Calculated properties

| compound | case | functional | remark | ¹⁷O QCC (C_Q) [MHz] |
|---|---|---|---|---|
| amorphous InGaZnO4 (cooled at 3 K/ps) | O atom (bonded to 2 In and 2 Zn; 3.82 Å from the defect) at an O vacancy (charge +2; the missing O was bonded to 3 In; nearest metals In at 1.9 Å, In at 2.3 Å, In at 2.3 Å, Ga at 3.0 Å and Ga at 3.5 Å) | LAK on r²SCAN geometries | such values missed their lab check; a learned potential made the glass | -1.00 |